Compound & Case & Functional & Remark & Quadrupole coupling C_Q of ⁶⁷Zn [MHz] \\
\hline
amorphous phase of InGaZnO4 (3 K/ps quench) & Zn atom (bonded to 5 O at 1.96 to 2.30 Å), non-defective cell, melt-quench realization 5 & r2SCAN with semicore states & such values missed their lab check; a learned potential made the glass; the sign means little, as η is near 1 & 21.4 \\